crystal	space group	case	theory	remark	result
monoclinic HfO2	P21/c	Mg on Hf's site next to W on Hf's site, charge -2, spin 1, about C1 symmetry, nucleus: O with 1 Hf at 1.99 Å, 1 W at 2.00 Å and 1 Mg at 2.03 Å, 2.0 Å from the atom with the most spin	r²SCAN on HSE06 geometries	in a test radical the isotropic part was over 25% off the all-electron value	¹⁷O Fermi contact term -3.23 MHz; ¹⁷O dipolar hyperfine coupling T (A∥ = a$_{iso}$ + 2T) -2.13 MHz
ZnInGaO$_{4}$ (indium gallium zinc oxide)	R3m	Ta substitutional on Zn (Ta$_{Zn}$), ordered approximant, net defect charge +3 e, 1×10²⁶ defects/m³, e-ph scattering omitted	r²SCAN + T-matrix and Boltzmann transport	this method missed its lab check on dopants that give free carriers; the real, disordered material conducts heat much less well	mode-averaged phonon scattering rate at 1.5 THz due solely to defect-induced mass disorder 3.6 ns⁻¹
Si(100)-(2×1), with one I on each dimer atom	-	etch step F(g) → F (on its neighbour Si), with none of the surface's bonds parted (the first reaction of F• near the Si-Si dimer bond of (*Si)2(*SiI)SiI), 1.18 nm² cell	RPBE//r²SCAN+rVV10	r2SCAN+rVV10 missed its lab check on barriers; a barrierless path may exist; a higher saddle may lie on the way; another bond may react more easily; includes the strain of a crowded layer; its electronic state is in doubt; semilocal DFT tends to lower or remove radicals' barriers; the etchant has already bound at the start; the path was followed in a higher electronic state; the saddle covers only part of the step; the saddle may be that of another motion	energy barrier for the back reaction 0.29 eV
clean InP(110) surface	-	C atom (bonded to 3 H and C; one of 2 alike) of intact adsorbed iPrOH, adsorption density 0.68 nm⁻²	HSE06 ΔSCF on r²SCAN+rVV10 geometries	not checked against measurements	core-level C 1s binding-energy shift relative to C bonded to 3 H and C in gaseous iPrOH, a mean over 2 such atoms -0.66 eV
indium-doped diamond (Fd-3m, 3.12% of C sites substituted, 5.5×10²¹ cm⁻³)	-	periodically doped with neutral impurities, r2SCAN cell parameters from before doping, excluding SOC	HSE06 on r²SCAN geometries	not checked against measurements; its carriers are neither clearly free nor bound; the valence band edge is ill-defined	calculated mean energy of the third-lowest impurity band in the gap (above the valence band edge) 1.00 eV; calculated bottom of the third-lowest impurity band in the gap (above the valence band edge) 0.52 eV; calculated top of the third-lowest impurity band in the gap (above the valence band edge) 1.66 eV; filling of the third-lowest impurity band in the gap 61 %; share on In of the third-lowest impurity band in the gap 25 %; share on In's neighbors of the third-lowest impurity band in the gap 36 %
CdMg$_{3}$Te$_{4}$	P$\bar{4}$3m	Pb substitutional on Cd (Pb$_{Cd}$), ordered alloy, chemical potentials referenced to the elemental phases	rev-vdW-DF2 with HSE06 band edges	not checked against measurements	defect formation energy E^f for a mid-gap Fermi level 0.91 eV; equilibrium charge state for a mid-gap Fermi level 0.00 e
InGaZnO$_{4}$ (R3m) doped with lutetium to 7.7×10²⁰ atoms/cm³ (6.25% of the indium sites)	-	crystalline, Ga and Zn in distinct layers, ordered neutral dopants, lattice constants fixed at pristine r2SCAN values, SOC neglected	TASK on r²SCAN geometries	not checked against measurements	doping-induced valence band edge shift (aligned at the host cores) -0.004 eV; VBM spectral weight 99 %; Lu character at the top of the valence band 0.0 %; E$_{C}$(doped) − E$_{C}$(undoped) with the host cores aligned 0.065 eV; unfolded spectral weight of the conduction band minimum 99 %; fraction of the conduction band edge state on lutetium 0.6 %
gaseous GeMe2F	-	name: fluorodimethylgermanium	binary-encounter-Bethe (BEB) theory on G0W0 levels//ωB97X-D3(BJ)	not checked against measurements	electron collisional ionisation rate coefficient in a Maxwellian plasma with kT_e = 2 eV 2.9e-16 m³/s; electron collisional ionisation rate coefficient in a Maxwellian plasma with kT_e = 3 eV 2.1e-15 m³/s; electron collisional ionisation rate coefficient in a Maxwellian plasma with kT_e = 5 eV 1.4e-14 m³/s; electron collisional ionisation rate coefficient in a Maxwellian plasma with kT_e = 10 eV 7.2e-14 m³/s
atomic Ge on a single SnS$_{2}$ sheet (1T polytype, isolated adatom)	-	-	r²SCAN+rVV10	may depend on the cell and k-mesh	d(ad–S), shortest, most stable site 2.44 Å; adatom height at the lowest-energy site, relative to the outermost atom of the clean surface 1.42 Å; q$_{Bader}$ at the most stable adsorption site 0.86 e; Hirshfeld spin moment (absolute value) of the adsorbed atom at its global-minimum adsorption site 0.10 μB
ZnSe (zinc(II) selenide)	F$\bar{4}$3m	Fe_Zn at the perfect screw dislocation, Burgers vector 1/2⟨110⟩, line along ⟨110⟩, lowest-energy core found, one defect per 16.0 Å of dislocation line	dielectric-dependent r²SCAN hybrid on r²SCAN geometries	the same calculation in r2SCAN missed its lab check in Si	defect–dislocation binding energy for q = 0, positive for attraction 0.20 eV
Si0.5Ge0.5(100)-(2×1), with one H on each dimer atom	-	etch step (*Ge)2(*SiH)Ge• + CHF3(g) → (*Ge)2(*SiH)GeF + CHF2(g) (the dangling bond taking F from CHF3), 1.22 nm² cell	rev-vdW-DF2//r²SCAN+rVV10	not checked against measurements; one random arrangement of the alloy	binding energy of the reactant to the surface (negative if bound) -0.18 eV; reaction energy ΔE$_{r}$ (free reactants → free products) 0.66 eV; reaction energy from separated reactants to adsorbed products 0.49 eV; desorption energy of the gas-phase product 0.17 eV
interstitial H near the interface of nitrided SiO2 on Si(110)	-	on the a-SiO$_{2}$ side, 0.5 Å from interface 1, bonds: 1 N at charge +1, 1 Si at charge -1	HSE06 hybrid DFT	one site in one model; the H stays a proton, with its electrons on the stack's own atoms; this method missed its lab check	isotropic 29Si hyperfine splitting constant of the atom bearing the most spin density, in the 0 charge state -112.7 MHz
CoSi$_{2}$-on-CoSi$_{2}$(111) thermal ALD (Si-terminated starting surface, Co$_{2}$(CO)$_{8}$ pulse, then SiH$_{4}$ pulse, then H$_{2}$ pulse)	-	doses: 10 Pa for 2 s then 100 Pa for 10 s then 100 Pa for 10 s, with 5 s purges	a mean-field microkinetic model on rev-vdW-DF2 (worse than guessing on published processes)	this model missed its lab check; growth from the precursor alone may be false; the model has no sink for the precursor's carbon, so any that stays limits growth; self-limited growth, with solid SiO2 favoured	net growth per cycle (GPC) of Co at 300 °C 5.2 atoms/nm²; net growth per cycle (GPC) of Si at 300 °C 10 atoms/nm²
amorphous oxide with a metal composition of In:Ga:Zn = 1:2:1	-	O atom (of a hydroxyl; neighbours Ga at 1.89 Å (which has 4 O), In at 2.23 Å (6 O); H at 0.975 Å; 0.98 Å from the defect) at interstitial H (charge +1; as a hydroxyl; nearest metals Ga at 2.5 Å, In at 2.7 Å, In at 3.0 Å, Zn at 3.0 Å and Ga at 3.1 Å), 1 eV line broadening, absolute energy scale set by the measured peak of ZnO	LAK with a full core hole on r²SCAN geometries	such values missed their lab check; a learned potential made the glass	photon energy at which the O K-edge absorption cross section first reaches 0.25 Mb 534.07 eV; spectral centroid E$_{c}$ of the oxygen K-edge absorption in the range 528 to 548 eV 539.38 eV; O K-edge XAS peak position (1st of 3 peaks) 536.6 eV; O K-edge absorption peak energy (2nd of 3 peaks) 539.3 eV; oxygen K-edge NEXAFS peak position (3rd peak out of 3) 545.1 eV
α-stannous oxide	P4/nmm	Sn monovacancy paired with a F substitutional on O (V$_{Sn}$–F$_{O}$), charge -1, atom: F with 3 Sn at 2.27 to 2.34 Å and 4 O at 2.62 to 2.86 Å, part of the defect	PBEsol ΔSCF on r²SCAN geometries	such values missed their lab check, which had only other elements	F 1s core-level shift with respect to F_O in the +1 charge state -0.77 eV
gas-phase protolysis Ti(CH3)2Cp2 + N2H4 → Ti(NH2NH)(CH3)2Cp + CpH	-	-	ωB97X-D3(BJ)	-	newly formed Ti–N bond distance in product 1 1.88 Å; Ti-N Mayer BO (bond formed, product 1) 1.32; first product's Hirshfeld charge on titanium 0.39 e; length of the newly formed H–C bond in the second product 1.11 Å; second-product Mayer bond order for the newly created H–C bond 0.92
luzonite AlGa$_{3}$As$_{4}$	P$\bar{4}$3m	Ru substitutional on Al (Ru$_{Al}$), ordered alloy	DD-RSH-CAM	-	emission linewidth at room temperature for hole capture by the -1 charge state 0.26 eV
gaseous ZnCp2	-	name: bis(cyclopentadienyl)zinc	binary-encounter-Bethe (BEB) theory on Hartree-Fock orbitals with an ωB97M-V threshold	this method missed its lab check	peak electron-impact TICS 24.4 Å²
alpha-aluminium oxide	R$\bar{3}$c	Ga substitutional on Al paired with a Ga substitutional on Al (Ga$_{Al}$–Ga$_{Al}$), charge -1, spin 1/2, about C1 symmetry, nucleus: O with 3 Al at 1.81 to 1.93 Å, 2.27 Å from the atom with the most spin	DD-PBE0 on HSE06 geometries	this charge is never the stable one	¹⁷O Fermi contact term -59.1 MHz; ¹⁷O dipolar hyperfine coupling T (A∥ = a$_{iso}$ + 2T) -5.93 MHz; ¹⁷O quadrupole coupling constant 2.42 MHz; net spin within the atom's Voronoi cell 0.043 electrons
OH-terminated α-cristobalite SiO$_{2}$(101) with 4.9 OH nm⁻² as single silanols	-	reaction O-H* + SnEt4 → O-SnEt3* + C2H6 (first ligand exchange), simulation cell of area 1.63 nm²	r²SCAN+rVV10	-	equilibrium length of the product's newly created Sn-O bond 2.03 Å
amorphous In-Ga-Zn oxide (In:Ga:Zn = 4:1:1)	-	O atom (bonded to 3 In; 3.95 Å from the defect) at interstitial H (charge -1; as H on metal; nearest metals Zn at 1.7 Å, In at 1.8 Å, Ga at 2.8 Å, In at 3.3 Å and In at 3.4 Å)	r2SCAN meta-GGA	such values missed their lab check; a learned potential made the glass; usually not the lowest form at this charge	¹⁷O C_Q 5.93 MHz; EFG tensor asymmetry 0.26
clean tantalum (110) surface	-	ordered monolayer of the amine C8H19N (R-NH2 → RNH2*, R = octyl), 4.35 molecules/nm², 1 per cell	rev-vdW-DF2	this kind of calculation missed its lab check; such tilts were far too large	cant angle of the chains from the surface normal 32 deg
AlCl2F adsorbed on Al-terminated D023-ZrAl3(110)	-	-	rev-vdW-DF2	this method missed its lab check	binding energy to the surface (negative if bound) -2.31 eV; formation energy referenced to solid Al and gas-phase HCl, HF and H$_{2}$ -5.56 eV
TiN	Fm-3m	ordered alloy with Sc on 1 of 8 Ti sites, neutral Ti7ScN8 cell of symmetry Fm-3m, in tension along [100], other stresses relaxed	r2SCAN meta-GGA	-	transverse strain perpendicular to the loading direction and to [010] at 1% tensile strain -0.2 %; transverse strain perpendicular to the loading direction and to [010] at 2.5% tensile strain -0.4 %; transverse strain perpendicular to the loading direction and to [010] at 5% tensile strain -0.8 %; transverse strain perpendicular to the loading direction and to [010] at 7.5% tensile strain -1.2 %; transverse strain perpendicular to the loading direction and to [010] at 10% tensile strain -1.5 %; transverse strain perpendicular to the loading direction and to [010] at 12.5% tensile strain -1.8 %
bare anatase TiO2(101)	-	surface Ti atom (bonded to 5 O, and to O of the adsorbate; 0.7 Å below the adsorbate-free surface's top heavy atom) beside intact adsorbed CF3COOH, coverage 0.86 per nm²	HSE06 ΔSCF on r²SCAN+rVV10 geometries	its lab check passed, but had no case like this; its calibration, in a metal, may not carry over; less sure for a transition metal in a compound	Ti 2p3/2 core ionization energy (relative to the vacuum level of the surface with no adsorbate, calibrated using one experimental peak) 463.80 eV
near-interface Si dangling bond (back-bonds to 2 Si, 1 O) with its Si replaced by Sb, HfO$_{2}$ on Si(001)	-	in the silicon layer, 0.6 Å away from interface 2 with HfO$_{2}$, bottom (001) face	HSE06 hybrid DFT	one site in one model	net spin magnetic moment in charge state -1 1 μB; length of the shortest bond formed by the Sb atom, with Si, charge state -1 2.547 Å; atomic charge of Sb in the intrinsic atomic orbital basis, charge state -1 0.13 e; largest atomic Hirshfeld spin population, on Sb, charge state -1 0.61 μB
BF$_{3}$* on bixbyite Y$_{2}$O$_{3}$(111) fluorinated with 3.1 bridging F per nm²	-	molecularly adsorbed at 0.52 per nm²	ωB97M-V//r²SCAN+rVV10	not checked against measurements	ΔE$_{ads}$ (negative means binding) -2.85 eV
GaN (gallium(III) nitride)	-	S substitutional on N paired with a F substitutional on N (S$_{N}$–F$_{N}$), in the q = +1 charge state	r2SCAN meta-GGA	such values missed their lab check, which had only other elements	initial-state Ga 2p core-level binding energy shift relative to the pristine crystal for an atom 4.4 Å from the defect center 0.34 eV
gas-phase protolysis TaH3Cp2 + HCl → TaH2Cp2Cl + H2	-	-	ωB97M-V//ωB97X-D3(BJ)	this method missed its lab check on activation energies	enthalpy barrier at 298 K with respect to the free reactants on the singlet potential energy surface 67.4 kJ mol⁻¹
O vacancy near the interface of amorphous HfO$_{2}$ on one-layer WSe$_{2}$	-	site with bonds to 3 Hf in the amorphous HfO$_{2}$ layer, 3.2 Å from interface 1, E$_{F}$ at the top of the monolayer WSe$_{2}$ valence band, with respect to O$_{2}$ molecules	HSE06+D3(BJ)	one site in one model; the defect moves or rebonds away from this site; not checked against measurements	E$_{f}$ (q = +1) 4.33 eV; E$_{f}$ (q = 0) 6.03 eV
hexagonal lanthanum(III) oxide	-	interstitial H atom paired with a Ge substitutional on La (H$_{i}$–Ge$_{La}$), charge +2, C1 symmetry, local vibrational mode: the 3rd highest of 3 found about its light atoms, a bend or wag of H across its bond to O	PBEsol at r²SCAN's lattice	-	ν$_{harm}$ 889 cm⁻¹
3C-SiC(001) (2×1), H-covered apart from the site	-	reaction SiH3* → SiH2* + H* (decomposition of an adsorbed fragment; the group's H moves to a surface Si atom that is bonded to its site) at the two atoms of one dimer (Si-SiH3 and bare Si), surface supercell of 1.52 nm²	ωB97M-V//r²SCAN+rVV10	r2SCAN+rVV10 missed its lab check on barriers	forward reaction barrier, E$_{a}$,fwd 1.30 eV; activation energy for the back reaction 1.27 eV